First-principles data

DFT-r2SCAN predicts that PbAlSbO6 (space group P-31c) has a V/N of 11 A^3/atom.
r²SCAN+U predicts that rhombohedral Co2PdRhO6 (space group #146) has a V/N of 10 A^3/atom.
DFT-r2SCAN predicts that orthorhombic Ba3Al2Ge3 (space group #63) has a V/N of 29 A^3/atom.
DFT-r2SCAN gives monoclinic ScPtZn3 (space group #11) a V/N of 16 A^3/atom.